We ran rev-vdW-DF2 on the band of the C-H stretch of CH bonded to two C and Hf (8 modes per cell) at the reacting site after the step O-H* + Hf(MeCp)2Me(OMe) → O-Hf(MeCp)2(OMe)* + CH4 on α-cristobalite SiO2(101) with a single-silanol density of 4.9 nm⁻² (computational cell 1.6 nm² in area) (remark: the product may have lower forms) and found that its bond length averaged over the stretching bonds is 1.089 angstrom.
We ran PBEsol on the band of the Si-B stretch of BH2 bonded to Si (mixed with the motion of the slab's own bonds; one mode per cell) at the reacting site after the step BH3(g) → BH2* + H* (at two bonded surface atoms (bare Si and bare Si)) on otherwise H-terminated Si(110) (computational cell 1.3 nm² in area) (remark: the product may have lower forms) and found that its bond length averaged over the stretching bonds is 1.923 angstrom.